Computed values

Compound  Symmetry  System  Method  Remark  Result
Y2HfN (yttrium hafnium nitride)  Immm  using the Sc2HfN cell parameters  PBEsol  -  density of states within about 0.2 eV of the Fermi level 0.927 states/eV per atom; mean Fermi velocity 3.330 10⁵ m/s
ZrHf2S2Se4  P3m1  using the ZrPt2S2Se4 cell parameters  r²SCAN+D3(BJ)  without LO-TO splitting  highest zone-center phonon 338 cm⁻¹
LaCrO4  I41/a  -  PBEsol  -  Poisson's ratio (Hill average) 0.356; longitudinal speed of sound in a polycrystal 5.987 km/s; transverse speed of sound in a polycrystal 2.831 km/s; elastic Debye temperature 402.6 K
ordered Sr0.5Ca0.5N2  C2  uniaxially strained by +1% along [010]  HSE06  -  lowest optical phonon at the zone centre (negative if imaginary) 128.8 cm⁻¹
intermetallic ScTi2Co3  P4/mmm  -  r2SCAN  -  theoretical band gap 0.00 eV
YAu3B2 (yttrium gold boride)  P6/mmm  -  HSE06  -  density of states within about 0.2 eV of the Fermi level 0.458 states/eV per atom
Cs2GeCl5Br  I4mm  -  rMGGAC  -  theoretical band gap 2.55 eV
BeZn3O4 (beryllium zinc oxide)  P-4m2  -  PBEsol  -  bulk modulus 158 GPa